Computed values

Crystal	Space group	System	Theory	Remark	Result
TiZr2Al	R-3m	-0.8% uniaxial strain along [11-20]	GGA-PBE	-	average lateral strain 0.336 %
Fe2Co2Pd3Ni	No. 10	-	EAM (force field)	without LO-TO splitting	highest-frequency Γ mode without LO–TO splitting 267 cm⁻¹
ordered Hg0.2Cd0.8Te	No. 82	-	Stillinger-Weber (force field)	-	V/N 33.9 Å³ per atom
CoIr3Ni2Si3	No. 156	-	GGA-PBE	-	V/N 14.5 Å³ per atom